{"formula": "hydrolysis of the Si-Si bond in Si(SiH₃)(OH)₂-SiH₃ (a cluster model of silicon) in aqueous solution", "case": "neat H₂O, associative path, 6 added explicit H₂O", "xc": "r²SCAN-D4/SMD//B3LYP-D4", "remark": "this method missed its lab check", "ΔG(separated reactants → reactant complex) at 25 °C [kJ/mol]": 1.3, "Gibbs free energy of the first intermediate (adduct) relative to the separated reactants at 25 °C [kJ/mol]": 61.6, "free energy of the second transition state (Si–Si bond breaking) with respect to the isolated reactants at 25 °C [kJ/mol]": 71.9, "G_rel of intermediate 2 after bond scission and attachment of a new group to the center (25 °C, reference: separated reactants) [kJ/mol]": 47.3, "ΔG(TS3, H transfer) vs. separated reactants at 25 °C [kJ/mol]": 43.7, "product-complex free energy at 25 °C, referenced to the free reactants [kJ/mol]": -96.7}
{"formula": "vapor-phase oxidative addition (OA) step RhCl(PF₃) + H₂S → RhH(SH)Cl(PF₃)", "xc": "transition-state theory with Eckart tunneling on ωB97M-V//ωB97X-D3(BJ)", "remark": "this method missed its lab check on rates; in ωB97M-V at 300 °C it's limited by collisions, so only an upper bound; part of the path wasn't followed, so the barrier may be higher; needs a change of spin, so may be far slower; another path, which needs no crossing of spins, may set the rate; overstated, as the saddle lies below the reactants; may be far slower at low pressure", "log10 k (k in cm³ molecule⁻¹ s⁻¹, 100 °C, singlet path, high-pressure limit)": -9.4, "log10 k (k in cm³ molecule⁻¹ s⁻¹, 200 °C, singlet path, high-pressure limit)": -9.3, "log10 k (k in cm³ molecule⁻¹ s⁻¹, 300 °C, singlet path, high-pressure limit)": -9.3, "log10 k (k in cm³ molecule⁻¹ s⁻¹, 400 °C, singlet path, high-pressure limit)": -9.3}
{"formula": "(101)-oriented alpha-cristobalite SiO₂ with 4.9 Q3 Si-OH surface sites per nm²", "case": "band of the Hf-Cl stretch of Cl bonded to Hf (2 modes per cell) at the reacting site after the step O-HfCl3* + H2Se → O-HfCl2(SeH)* + HCl (earlier: HfCl4 binds at O-H and loses Cl as HCl), 1.6 nm² per periodic cell", "xc": "PBEsol", "remark": "not checked against measurements; the product may have lower forms; less sure, as it couples to atoms that were held; rough, from few k-points", "in-plane infrared intensity Ix + Iy per cell [km/mol]": 130}
{"formula": "H₃PO₄-promoted hydrolytic Si-H bond rupture in the SiH₂(GeH₃)-H cluster of SiGe in water", "case": "direct mechanism with no adduct intermediate, 3 additional explicit waters, etchant concentration 1 mol/L", "xc": "LC-ωPBE-D3(BJ)/SMD//B3LYP-D4", "remark": "this method missed its lab check; the change with temperature is unreliable", "per-bond log10 TST rate (rate in s⁻¹) for 1 M etchant at T = 80 °C": -8.3, "per-bond log10 TST rate (rate in s⁻¹) for 1 M etchant at T = 160 °C": -6.2}
{"formula": "single H trapped at an O vacancy in amorphous In–Sn–O with an In:Sn cation ratio of 1:1", "case": "H bound to In/Sn at 1.84/1.96 Å, q = -1, no O closer to H than the one at 2.49 Å", "xc": "r²SCAN", "remark": "a learned potential made the glass; this method's wavenumbers just missed their lab check", "harmonic ν_max of H [1/cm]": 1461, "Bader charge on H [e]": -0.46}
{"formula": "amorphous oxide with a metal composition of In:Ga:Zn = 2:3:1", "case": "O atom (neighbours Ga at 1.89 Å (which has 5 O), In at 2.12 Å (5 O), In at 2.34 Å (6 O), In at 2.42 Å (4 O); 2.52 Å from the defect) at an O vacancy (charge 0; the missing O was bonded to 2 In, 1 Ga and 1 Zn; nearest metals In at 1.9 Å, Ga at 2.2 Å, Zn at 2.4 Å, In at 2.8 Å and Ga at 3.5 Å)", "xc": "r²SCAN with a full core hole", "remark": "such values missed their lab check; a learned potential made the glass", "O K-edge XANES onset shift (same atom, with defect minus without) [eV]": -0.13, "shift of the intensity-weighted mean energy of the O K-edge absorption vs. the same atom with the defect absent [eV]": -0.44}
{"formula": "hexagonal Al3 Ir1", "sg": "P6₃/mmc", "case": "free-standing (112̄0) slab, 1.49 nm thick,, 7-layer slab", "xc": "r²SCAN", "relaxed interlayer distance between layers 1 and 2 from the top [angstrom]": 2.157, "relaxed interlayer distance between layers 2 and 3 from the top [angstrom]": 2.156, "relaxed interlayer distance between layers 3 and 4 from the top [angstrom]": 2.146}
{"formula": "amorphous indium gallium oxide with an atomic In:Ga ratio of 1:1", "case": "O atom (bonded to 1 In and 2 Ga; 3.02 Å from the defect) at an O vacancy (charge +2; the missing O was bonded to 3 In; nearest metals In at 2.7 Å, In at 2.7 Å, Ga at 2.8 Å, In at 2.9 Å and In at 3.2 Å)", "xc": "r²SCAN", "remark": "such values missed their lab check; a learned potential made the glass", "C_Q(¹⁷O) [MHz]": 4.86, "quadrupole asymmetry parameter η": 0.56}
{"formula": "surface reaction H₂* + O* → OH* + H* on the Al/Ru-terminated RuAl(110) surface", "xc": "harmonic transition-state theory on RPBE//rev-vdW-DF2", "remark": "DFT didn't follow the whole path", "log10(kf/s⁻¹) at 200 °C, per site at unit coverages": -1.2, "log10(kf/s⁻¹) at 300 °C, per site at unit coverages": 1.2, "log10(kf/s⁻¹) at 400 °C, per site at unit coverages": 2.9, "log10 kb (s⁻¹ per site, unit coverages) at 300 °C": 2.2}
{"formula": "α-Al₂O₃", "case": "N_O, net magnetization 0 μB (q = +1), 1 μB (q = 0)", "xc": "HISS", "remark": "the spin is unsure", "mass-weighted displacement ΔQ between charge states +1 and 0 [amu^½ Å]": 3.95, "maximum atomic displacement between charge states +1 and 0 [angstrom]": 0.75}
{"formula": "extra O atom at an interstitial site near the amorphous HfO₂/amorphous InGa₃Zn₂O₈ interface", "case": "5.9 Å into the amorphous InGa3Zn2O8 from interface 1, bonded to 1 Ga + 1 O + 1 Zn at charge 0, bonded to 3 Ga at charge -2, Fermi level at the VBM of amorphous InGa3Zn2O8, against O2 molecules", "xc": "HISS", "remark": "one site in one model; the defect moves or rebonds away from this site; its depth differs with its charge; not checked against measurements", "E_f (q = -1) [eV]": 4.19}
{"formula": "α-In₂Se₃-like In₂S₃ homobilayer in AcBbA BcCaB registry (bottom layer tetrahedral side up, top layer tetrahedral side down)", "case": "with -4% biaxial strain applied, stacking notation starts at the bottom, capitals mark anions", "xc": "rev-vdW-DF2", "remark": "not checked against measurements; a layer's own planes slip at some shifts, so it may keep its form only by symmetry", "interlayer distance between facing atomic planes [angstrom]": 3.017, "dipole potential step (upper vacuum relative to lower vacuum) [mV]": -5.3, "rigid-layer shear mode frequency [1/cm]": 13.1, "out-of-plane rigid-layer mode frequency [1/cm]": 24.8, "average electrostatic potential at the top-layer atoms relative to the bottom-layer atoms [mV]": -5.6}
{"formula": "Al1 N1", "case": "Co_Al, net magnetization 3 μB (q = -1), 2 μB (q = -2)", "xc": "HISS + one-dimensional multiphonon theory with HSE06 coupling", "remark": "such values missed their lab check badly, and real capture can be far faster", "direct non-radiative multiphonon capture cross-section for electrons at 300 K, defect initially in charge state -1 [cm²]": 4.9e-18}
{"formula": "[Hf(C₇H₄O₃)(H₂O)₆]²⁺(aq)", "case": "square antiprismatic, singlet, ligand bound by 1 carboxyl O and 1 phenolic O; ligand, in any protonation state: salicylate", "xc": "ωB97M-V/SMD//B3LYP-D4 with 12 explicit outer waters", "total outer-water charge (IAO) [e]": 0.74}
{"formula": "hydroxylated rutile-SnO₂(110) carrying 4.7 terminal OH nm⁻² and 4.7 bridging OH nm⁻²", "case": "reaction O-H* + Ti(NMe2)4 → O-Ti(NMe2)3* + HNMe2 (first ligand exchange), in-plane supercell area 1.29 nm²", "xc": "r²SCAN+rVV10", "remark": "this method missed its lab check on barriers; no saddle was found; sensitive to the slab's thickness; the barrier from the intact adsorbed state is unknown; the path ends above the lowest product, and the step's own rise may be far lower", "overall activation energy, largest rise from any state to a later one, with desorption included [eV]": 0.81}
{"formula": "orthorhombic Hf1 O2", "sg": "Pca2₁", "case": "Zr_Hf, charge -1, spin 1/2, about C1 symmetry, nucleus: Hf with 7 O at 2.07 to 2.34 Å, 3.27 Å from the atom with the most spin", "xc": "PBEsol on HSE06 geometries", "remark": "the electron may be partly the host's own", "Voronoi spin population of the atom [electrons]": 0.106}
{"formula": "interstitial O near the interface of amorphous Al2O3 on amorphous InGaZnO4", "case": "4.4 Å into the amorphous InGaZnO4 from interface 1, bonded to 2 O at charge +2, bonded to 2 Ga + 1 Zn at charge -2", "xc": "HSE06", "remark": "one site in one model; the glass itself may hold the carrier; includes a wider rearrangement of the stack; the defect moves or rebonds away from this site; not converged with the cell's size; this method missed its lab check; includes rebonding", "mass-weighted displacement ΔQ between charge states 0 and -2 [amu^½ Å]": 10.2}
{"formula": "Si", "case": "(Au_Si + S_Si) complex, charge state +1, S = 1, approximately C_3v symmetry", "xc": "HSE06", "remark": "the ground state is unsure", "sum of Au atomic spin populations [electrons]": 0.38, "sum of S atomic spin populations [electrons]": 0.02, "sum of Si atomic spin populations [electrons]": 1.60}
{"formula": "coherent Si₀.₅Ge₀.₅/Si(001) heterostructure with Si₀.₅Ge₀.₅ strained to the substrate", "case": "Ge atom (bonded to 1 Si at 2.42 Å and 2 Ge at 2.45 to 2.60 Å; 2.0 Å from the defect's centre; 4.9 Å into the Si0.5Ge0.5 from the interface) at a Si vacancy (charge 0; 3.5 Å into the Si0.5Ge0.5 from the interface) in a stack", "xc": "r²SCAN ΔSCF on HSE06 geometries", "remark": "atoms' shifts narrowly missed their lab check; one small model of the interface", "Ge 2p binding energy shift with respect to the same atom without the defect [eV]": -0.17}
{"formula": "SrTiO₃-based perovskite alloy with 1 Ba on the Sr sublattice and 1 Hf on the Ti sublattice per 8 formula units", "case": "one quasi-random cell, stress-free, space group R3, pseudocubic axes a ≤ b ≤ c", "xc": "r²SCAN+rVV10", "remark": "not checked against measurements", "cell length a [angstrom]": 3.938, "b-axis lattice constant [angstrom]": 3.938, "c-axis length [angstrom]": 3.938, "volume per f.u. [Å^3]": 61.06, "mean metal–anion–metal bridging angle between octahedra [°]": 169.9}
{"formula": "4H-SiC", "case": "(C_Si + V_Si) complex, lowest-energy configuration for each charge state", "xc": "r²SCAN", "remark": "the spin is unsure; not checked against measurements", "trap level Et − Ev (-/2-) [eV]": 1.94, "shift per unit pressure of the (-1/-2) defect level measured from the valence band edge, ET − EV [meV/GPa]": 5, "shift per unit pressure of the (-1/-2) trap depth measured from the conduction band edge, EC − ET [meV/GPa]": -2}
{"formula": "reaction Ni(iPr-dad)2* → Ni(CH3CH(CH3)NCHCHNC(CH3)CH3)(iPr-dad)* + H* on Ni/Si-terminated NiSi(111) precovered with 2.6 H per nm²", "case": "1.54 nm² cell, iPr-dad: 1,4-diisopropyl-1,4-diazabutadiene", "xc": "harmonic transition-state theory on r²SCAN+rVV10//rev-vdW-DF2", "remark": "the same calculation in rev-vdW-DF2 missed its lab check on clean surfaces' barriers; any barrier to entering the layer is left out; may be too fast, as any rise to the separated fragments isn't counted", "log10 of the reactive uptake coefficient at 300 °C, excluding site blocking by the layer": 0.0}
{"formula": "reaction ZrCp2Cl2* + Al(CH3)2* → ZrCp2Cl* + Al(CH3)2Cl* on Al-terminated D023-ZrAl3(110)", "xc": "r²SCAN+rVV10//rev-vdW-DF2", "remark": "this method puts whole depositions too far uphill", "ΔE_rxn (species adsorbed separately) [eV]": -0.52}
{"formula": "rhombohedral LaAlO₃", "sg": "R3̄c", "case": "(V_O + Hᵢ) complex, charge state +1", "xc": "r²SCAN", "remark": "the H fills the vacancy", "avg. Bader charge (2 Al sites, 2.0 Å from defect center) [e]": 2.49, "Bader charge of one La atom 2.6 Å from the defect center [e]": 2.14, "avg. Bader charge (8 O sites, 2.6 Å from defect center) [e]": -1.56, "avg. Bader charge (2 La sites, 2.7 Å from defect center) [e]": 2.14, "Bader charge of one La atom 2.9 Å from the defect center [e]": 2.15, "Bader charge of one O atom 3.6 Å from the defect center [e]": -1.55}